* Fe5Si3O12 (R-3c): r²SCAN+U formation energy -2.2 eV per atom
* CrBrF2 (I41/amd): r²SCAN+U formation energy -2.3 eV per atom
* fcc Pr (Fm-3m): r²SCAN formation energy 0.0 eV per atom
* Cs2CaTiF6 (Fm-3m): r²SCAN formation energy -3.4 eV per atom
* Cu5Ti2I13 (P1): r²SCAN formation energy -0.5 eV per atom
* WTc2O6 (P42/mnm): r²SCAN formation energy -1.8 eV per atom
* Ag2SeS4 (Fmm2): GGA-PBE formation energy 0.0 eV per atom
* BaMn2CmO6 (P4/mmm): r²SCAN formation energy -2.7 eV per atom
* LiLaMn2O6 (Pmc21): r²SCAN formation energy -2.5 eV per atom
* AgFeOBr2 (P21/c): r²SCAN+U+rVV10 formation energy -0.8 eV per atom
* LiYSe2 (R-3m): r²SCAN formation energy -2.0 eV per atom
* Hg4SF2 (Pnn2): r²SCAN+D4 formation energy -0.8 eV per atom
* Sr2CrOsO6 (I4/m): r²SCAN formation energy -2.4 eV per atom
* vacancy-ordered double perovskite Rb2TiCl6 (Fm-3m): HSEsol formation energy -2.0 eV per atom [experiment: formation enthalpy -1767 kJ/mol]
* Ca2Ge2ICl5 (P-3m1): r²SCAN+rVV10 formation energy -1.8 eV per atom
* CsMnPO4 (R-3): r²SCAN+U formation energy -2.5 eV per atom
* Pb2MgF6 (P-3): r²SCAN formation energy -3.0 eV per atom
* ScHfMoReC4 (P3m1): r²SCAN formation energy -0.5 eV per atom
* NaCuMnTe2 (Fdd2): r²SCAN formation energy -0.6 eV per atom
* GeSiP2N6 (C2/c): r²SCAN formation energy -0.5 eV per atom
* Be3BC (R-3m): r²SCAN formation energy -0.1 eV per atom
* CaMg2In2N4 (P-3m1): r²SCAN formation energy -0.6 eV per atom
* CsMgBr3 (P63/mmc): r²SCAN+rVV10 formation energy -1.9 eV per atom
* Mg2Co3Ni (Cmcm): r²SCAN formation energy 0.0 eV per atom